Computed values

compound; space group; functional; electron effective mass [electron masses]
Ga3In5Sb8; I-4m2, No. 119; DFT-HSE06; 0.02
Mg3BiI3; Pm; DFT-PBEsol; 0.18